rev-vdW-DF2//r2SCAN+rVV10 predicts that an inhibitor layer of hexamethyldisilazane (bound by SiMe3(NHSiMe3) → Si2C6H18N* + ½ H2) on bare TiN(100) (1.78 nm² cell) (remark: r2SCAN+rVV10 missed its lab check on layers' densities and losses; its electronic state is in doubt) has a maximum coverage before sites run out or added molecules gain over 0.5 eV less than the first of 1.7 molecules per nm².